Calculated properties

Compound; Symmetry; Case; Theory; Result
ordered Ga₀.₅Al₀.₅Bi; P3m1; -; SevenNet-l3i5 (machine-learned potential); formation energy 0.05 eV/atom
chromium boride (CrB); Cmcm; -; DFT (PBEsol); "density of states within about 0.2 eV of the Fermi level 0.666 states/eV per atom; mean Fermi velocity 3.412 10⁵ m/s"
Cd₃HgS₂Se₂; Pmm2; P substituting for Se (P_Se) (next to 2 Cd and 2 Hg), 1 in 8; DFT (PBE); "lattice constant a 4.269 Å; lattice constant b 8.525 Å; lattice constant c 6.122 Å; mean distance from the doped site to its 4 nearest neighbours 2.504 Å; change in volume per atom -1.008 %"
Hf2TiC3; I4/mmm; (110) surface, 9.0 Å film; DFT (PBEsol); density of states within about 0.2 eV of the Fermi level 0.172 states/eV per atom